Compound	Case	Functional	Remark	Result
a-HfO2 (6.7 OH/nm²)	HfCl4 adsorbed on a full inhibitor layer of benzoic acid (bound by PhCOOH + OH* → C7H5O2* + H2O; 5.0 per nm²), surface cell area 1.19 nm²	optB88-vdW//r2SCAN+rVV10	not checked against measurements; one patch of a glass that a learned potential made	molecular E_ads, negative for exothermic adsorption -0.57 eV
amorphous MoO3 with 4.1 OH per nm² (a model of molybdenum's native oxide), carrying the product of O-H* + Ru(acac)2(CO)2 → O-Ru(acac)(CO)2* + Hacac	reaction Ru(acac)(CO)2* + H2 → RuH(CO)2* + Hacac, surface cell area 1.46 nm²	optB88-vdW//r2SCAN+rVV10	not checked against measurements; one patch of a glass that a learned potential made; the precursor's own reaction is doubtful	ΔE_rxn (separated reactants → adsorbed products) -0.18 eV; ΔE_rxn (separated reactants → separated products) 1.12 eV; E_des of the gaseous product 1.30 eV
Si(100)-(2×1):Cl with one Cl per dimer atom	reaction Cl* + Hf(MeCp)2Me(OMe) → Me* + Hf(MeCp)2Cl(OMe) (Hf(MeCp)2Me(OMe) = methoxo(methyl)bis(methylcyclopentadienyl)hafnium), surface cell area 1.18 nm²	HSE06-D3(BJ)//r2SCAN+rVV10	r2SCAN+rVV10 missed its lab check on barriers; a lower path may exist; the saddle covers only part of the step	transition-state energy relative to the adsorbed state 0.69 eV; transition-state energy relative to the separated reactants 0.00 eV
bare cubic-phase TaN(100) with a distortion	reaction pyridine → C5H4N* + H* (by C-H scission, on the surface's metal atoms), A = 1.54 nm², P = 10 Pa	transition-state theory on optB88-vdW//r2SCAN+rVV10	r2SCAN+rVV10 missed its lab check on sticking probabilities; a structure isn't fully relaxed; its electronic state is in doubt; the ideal slab's distortion is peculiar to this cell	Arrhenius activation energy E_a with the adsorbed state as initial state, T = 250 °C 1.14 eV; log10 k_fwd (k_fwd in s⁻¹, adsorbed reactant) at 250 °C 3.2; log k_b (base 10, backward reaction, s⁻¹) at 250 °C 0.2; log10 of the reaction probability at 250 °C 0.0
bare Cu(111) slab	tricarbonyl(1,3-cyclohexadiene)ruthenium adsorbed on a full inhibitor layer of butanethiol (bound by BuSH → C4H9S* + ½ H2; 6.1 per nm²), surface cell area 1.48 nm²	r2SCAN+rVV10	not checked against measurements	molecular E_ads, negative for exothermic adsorption -0.37 eV
bare TiN(100) slab	reaction RuO4 → RuO3* + O* at a full inhibitor layer of 1-hexyne (bound by BuCCH → C6H9* + ½ H2; 5.6 per nm²), less one molecule per cell,, A = 1.78 nm², P = 10 Pa	transition-state theory on r2SCAN+rVV10	not checked against measurements; a surface atom is drawn up, over an unknown barrier; from a constrained structure, not a true saddle; its electronic state is in doubt; the adsorbed precursor is ionized, so this holds only at about one per cell; the inhibitors move aside, over an unknown barrier; the top may be a constrained point on the way into the layer; the top of the way in, as none of the reaction's own was located; with estimated vibrations	log10 of the prefactor of the reaction from the adsorbed state in s⁻¹ at 250 °C 12.1; log10 k_fwd (k_fwd in s⁻¹, adsorbed reactant) at 250 °C 9.5
bare Pt(111) slab	reaction Ru(tmm)(CO)3 → C7H5O3Ru* + H* (by C-H scission; Ru(tmm)(CO)3 = tricarbonyl(trimethylenemethane)ruthenium) at a full inhibitor layer of butanal (bound by butanal → C4H7O* + ½ H2; 5.4 per nm²), surface cell area 1.67 nm²	r2SCAN+rVV10	not checked against measurements; the inhibitors move aside, over an unknown barrier; the reference layer relaxed to a lower form	ΔE_rxn (separated reactants → adsorbed products) 1.96 eV
native oxide of Co metal (wurtzite CoO(0001) model, 5.7 bridging OH groups per nm²)	reaction [C6H6N]* + Ru(tmm)(CO)3 → [C6H6N]Ru(tmm)(CO)2* + CO (Ru(tmm)(CO)3 = tricarbonyl(trimethylenemethane)ruthenium) at a full inhibitor layer of aniline (bound by aniline + OH* → C6H6N* + H2O; 3.6 per nm²), less one molecule per cell,, surface cell area 1.40 nm²	optB88-vdW//r2SCAN+rVV10	not checked against measurements; other bonds change too; this method nearly closes the oxide's gap	ΔE_rxn (separated reactants → adsorbed products) 1.51 eV; ΔE_rxn (separated reactants → separated products) 1.67 eV
bare Mo(110) slab	MoCl5 adsorbed on a full inhibitor layer of CF3C2H4SH (bound by CF3C2H4SH → C3H4SF3* + ½ H2; 5.9 per nm²), surface cell area 1.54 nm²	rev-vdW-DF2//r2SCAN+rVV10	not checked against measurements	molecular E_ads, negative for exothermic adsorption -0.38 eV
amorphous Si3N4, surface groups: 4.3 NH2/nm² + 4.3 NH/nm²	reaction N-H* + Ni(dmap)2 → N-Ni(dmap)* + Hdmap (Ni(dmap)2 = bis(1-dimethylamino-2-propoxo)nickel), surface cell area 2.33 nm²	optB88-vdW//r2SCAN+rVV10	not checked against measurements; its edge-sharing tetrahedra may be unusually reactive; one patch of a glass that a learned potential made; the slab has a lower form	ΔE_rxn (separated reactants → separated products) 0.72 eV; overall reaction energy, separated reactants to separated products (annealed surface) 0.54 eV
hydroxylated hexagonal La2O3(0001), with 10.0 OH per nm²	reaction [C4H9S]* + Ru(EtCp)2 → EtCp* + [C4H9S]Ru(EtCp) (Ru(EtCp)2 = bis(ethylcyclopentadienyl)ruthenium) at a full inhibitor layer of butanethiol (bound by BuSH + OH* → C4H9S* + H2O; 5.8 per nm²), less one molecule per cell,, 1.20 nm² cell, gas at 10 Pa	transition-state theory on optB88-vdW//r2SCAN+rVV10	not checked against measurements; from a constrained structure, not a true saddle; other bonds change too; the slab has a lower form; the surface has many forms, and lower ones may exist; with estimated vibrations	Arrhenius activation energy E_a with the adsorbed state as initial state, T = 250 °C 6.38 eV; log10 k_fwd (k_fwd in s⁻¹, adsorbed reactant) at 250 °C -48.7; log10 of the reaction probability at 250 °C -57.7
AlN(0001), with NH2 on three in four of the top Al atoms and NH3 on the rest, carrying the product of N-H* + Ru(EtCp)(NC4H4) → N-Ru(EtCp)* + pyrrole	reaction Ru(EtCp)* + H2 → RuH(EtCp)* + H* (with that H on an atom that held the fragment), A = 1.00 nm², P = 10 Pa	transition-state theory on optB88-vdW//r2SCAN+rVV10	not checked against measurements; the polar slab has an unscreened field; the precursor's own reaction is doubtful; the product can fall back, so it assumes a further step that takes 1 s	log10 of the site-normalized net reaction rate in s⁻¹ at 150 °C, with competing channels neglected -13.2; log10 of the site-normalized net reaction rate in s⁻¹ at 250 °C, with competing channels neglected -12.8; log10 of the site-normalized net reaction rate in s⁻¹ at 350 °C, with competing channels neglected -12.5; log10 of the site-normalized net reaction rate in s⁻¹ at 450 °C, with competing channels neglected -12.3
α-cristobalite SiO2(101) (Si-H coverage 4.9 nm⁻²)	reaction Si-H* + Hf(NEtMe)4 → Si-Hf(NEtMe)3* + HNEtMe (Hf(NEtMe)4 = tetrakis(ethylmethylamido)hafnium), A = 1.63 nm², P = 10 Pa	transition-state theory on r2SCAN+rVV10	this method missed its lab check on sticking probabilities; with estimated vibrations	log10 of the site-normalized net reaction rate in s⁻¹ at 150 °C, with competing channels neglected -14.6; log10 of the site-normalized net reaction rate in s⁻¹ at 250 °C, with competing channels neglected -13.0; log10 of the site-normalized net reaction rate in s⁻¹ at 350 °C, with competing channels neglected -11.9; log10 of the site-normalized net reaction rate in s⁻¹ at 450 °C, with competing channels neglected -11.1
a-Al2O3 (7.2 OH/nm²)	bis(acetylacetonato)dioxomolybdenum adsorbed on a full inhibitor layer of acetylacetone (enol) (bound by Hacac + OH* → C5H7O2* + H2O; 3.6 per nm²), A = 1.11 nm², P = 10 Pa	transition-state theory on HSE06-D3(BJ)//r2SCAN+rVV10	not checked against measurements; crowded by its periodic images; one patch of a glass that a learned potential made; the slab has a lower form; with estimated vibrations	log10 of the equilibrium fractional coverage by the intact molecule at 250 °C, ignoring reactions -7.4
(0001) facet of wurtzite-type ZnO bearing 5.6 bridging hydroxyl (OH) groups per square nanometer	HfCl4 adsorbed on a full inhibitor layer of aniline (bound by aniline + OH* → C6H6N* + H2O; 4.9 per nm²), surface cell area 1.44 nm²	r2SCAN+rVV10	not checked against measurements; the polar slab has an unscreened field	molecular E_ads, negative for exothermic adsorption -0.44 eV
disordered RuO2 layer on Ru(0001), with 3.8 OH per nm² (a model of ruthenium's native oxide)	reaction Ru(chd)(CO)3 → Ru(CO)3* + chd* (Ru(chd)(CO)3 = tricarbonyl(1,3-cyclohexadiene)ruthenium), surface cell area 1.57 nm²	rev-vdW-DF2//r2SCAN+rVV10	r2SCAN+rVV10 missed its lab check on barriers; a lower, reacted state exists; its electronic state is in doubt; one patch of a glass that a learned potential made; the saddle may be that of another motion	transition-state energy relative to the adsorbed state 1.65 eV
H-covered Si0.5Ge0.5(100)-(2×1) in which both atoms of every dimer carry one H each	reaction Ge-H* + GeCl4 → Ge-GeCl3* + HCl, surface cell area 1.22 nm²	rev-vdW-DF2//r2SCAN+rVV10	not checked against measurements; one random arrangement of the alloy	ΔE_rxn (separated reactants → separated products) -0.52 eV
hydroxylated rutile SnO2(110), with 4.7 terminal OH and 4.7 bridging OH per nm²	reaction O-H* + RuCp2 → O-Ru(C5H5)* + CpH (RuCp2 = bis(cyclopentadienyl)ruthenium), 1.29 nm² cell	r2SCAN+rVV10	other bonds change too; sensitive to the slab's thickness	newly formed Ru-O bond length in the product 2.12 Å
Ge(100)-(2×1):H with one H per dimer atom	reaction Ge-H* + SiHCl3 → Ge-SiHCl2* + HCl, A = 1.28 nm², P = 10 Pa	transition-state theory on optB88-vdW//r2SCAN+rVV10	r2SCAN+rVV10 missed its lab check on sticking probabilities; with estimated vibrations	log10 k_fwd (k_fwd in s⁻¹, adsorbed reactant) at 250 °C -2.0
Cu2O(100) with 5.6 bridging OH per nm² (a model of copper's native oxide), carrying the product of Mo(cht)(CO)3 → Mo(cht)(CO)2* + CO	reaction Mo(cht)(CO)2* + H2 → Mo(cht)(CO)(H2)* + CO, A = 1.43 nm², P = 10 Pa	transition-state theory on HSE06-D3(BJ)//r2SCAN+rVV10	not checked against measurements; an unconfirmed saddle; the adsorbed and transition states count from slightly different forms of the surface; with estimated vibrations	log10 of the site-normalized net reaction rate in s⁻¹ at 150 °C, with competing channels neglected -14.4; log10 of the site-normalized net reaction rate in s⁻¹ at 250 °C, with competing channels neglected -10.9; log10 of the site-normalized net reaction rate in s⁻¹ at 350 °C, with competing channels neglected -8.5; log10 of the site-normalized net reaction rate in s⁻¹ at 450 °C, with competing channels neglected -6.8
a-WO3 surface (4.1 OH nm⁻²) representing the native oxide of tungsten	H2 adsorbed on a full inhibitor layer of 3-hexyne (bound by hexyne + H* → C6H11*; 2.7 per nm²), A = 1.46 nm², P = 10 Pa	transition-state theory on rev-vdW-DF2//r2SCAN+rVV10	r2SCAN+rVV10 missed its lab check on layers' densities and losses; one patch of a glass that a learned potential made	log10 of the equilibrium fractional coverage by the intact molecule at 250 °C, ignoring reactions -8.7
4H-SiC(0001) with 1 ML of H (one atop each surface Si)	reaction Si-H* + Hf(MeCp)2Me(OMe) → Si-OMe* + HfH(MeCp)2Me (Hf(MeCp)2Me(OMe) = methoxo(methyl)bis(methylcyclopentadienyl)hafnium), surface cell area 0.98 nm²	r2SCAN+rVV10	on the hexagonally stacked one of this polytype's two terraces	newly formed Si-O bond length in the product 1.63 Å
Ru(0001), with a quarter layer of O in hcp hollows (2×2)	bis(ethylcyclopentadienyl)ruthenium adsorbed on a full inhibitor layer of butanethiol (bound by BuSH → C4H9S* + ½ H2; 5.7 per nm²), 1.76 nm² cell, gas at 10 Pa	transition-state theory on optB88-vdW//r2SCAN+rVV10	not checked against measurements; with estimated vibrations	log10 of the equilibrium fractional coverage by the intact molecule at 250 °C, ignoring reactions -8.9
bare NiSi(010) slab cut from the Pnma cell with b as its shortest edge	reaction MoO2Cl2 → MoO2Cl2* (between the inhibitors) at a full inhibitor layer of butanethiol (bound by BuSH → C4H9S* + H*; 4.4 per nm²), less one molecule per cell,, surface cell area 1.13 nm²	rev-vdW-DF2//r2SCAN+rVV10	not checked against measurements; other bonds change too; the reference layer relaxed to a lower form; the slab has a lower form	ΔE_rxn (separated reactants → adsorbed products) -1.93 eV
bare Co(0001)	reaction RuCpEt(CO)2 → Ru(C5H5)Et(CO)* + CO* (RuCpEt(CO)2 = dicarbonyl(cyclopentadienyl)(ethyl)ruthenium), 0.84 nm² cell, gas at 10 Pa	transition-state theory on r2SCAN+rVV10	this method missed its lab check on sticking probabilities	log10 of the prefactor of the reaction from the adsorbed state in s⁻¹ at 250 °C 13.3; log10 k_fwd (k_fwd in s⁻¹, adsorbed reactant) at 250 °C 12.3
bare W(110) slab	reaction HfCp2Me2 → Hf(C5H5)2Me* + Me* (HfCp2Me2 = bis(cyclopentadienyl)dimethylhafnium) at a full inhibitor layer of butanethiol (bound by BuSH → C4H9S* + ½ H2; 6.1 per nm²), A = 1.48 nm², P = 10 Pa	transition-state theory on rev-vdW-DF2//r2SCAN+rVV10	not checked against measurements; a surface atom is drawn up, over an unknown barrier; from a constrained structure, not a true saddle; with estimated vibrations	log10 k_fwd (k_fwd in s⁻¹, adsorbed reactant) at 250 °C -69.5